At the rev-vdW-DF2 level, the reaction Ni(acac)2* → Ni(CH3C(O)CHC(CH2)O)(acac)* + H* on Al-terminated NiAl(100) (acac: acetylacetonate) shows a C-H distance in the transition state (breaking bond) of 1.67 Å, a magnitude of the transition state's imaginary frequency (rigid slab) of 934 cm-1, a net Bader charge on the adsorbate in the transition state of -6.23 e and a zero-point correction to the forward barrier of -0.20 eV.

According to rev-vdW-DF2, Ir(CH2CHCH2)3* → Ir(CH2CHCH2)2(CH2CCH2)* + H* on Ir(211) precovered with 5.5 H/nm² (periodic surface cell of 1.82 square nanometres) has a C-H distance in the transition state (breaking bond) of 1.61 Å, a magnitude of the transition state's imaginary frequency (rigid slab) of 735 cm-1, a net Bader charge on the adsorbate in the transition state of -0.27 e and a zero-point correction to the forward barrier of -0.12 eV.

According to rev-vdW-DF2, the reaction chd* → cyclo[CH2CHCHCHCHCH]* + H* on Si/Ti-terminated Ti5Si3(0001) (chd: 1,3-cyclohexadiene) (remark: the program warned about an electronic state) has a C-H distance in the transition state (breaking bond) of 1.67 Å, a magnitude of the transition state's imaginary frequency (rigid slab) of 844 cm-1, a net Bader charge on the adsorbate in the transition state of -1.00 e and a zero-point correction to the forward barrier of -0.19 eV.

At the rev-vdW-DF2 level, hydrogen transfer from cyclo[CH2CH2CH2CH2CHCH]* to the Si-terminated hexagonal-phase MoSi2(10-11) surface, giving cyclo[CH2CH2CH2CHCHCH]* + H* shows a C-H distance in the transition state (breaking bond) of 1.81 Å, a magnitude of the transition state's imaginary frequency (rigid slab) of 466 cm-1, a net Bader charge on the adsorbate in the transition state of -1.11 e and a zero-point correction to the forward barrier of -0.23 eV.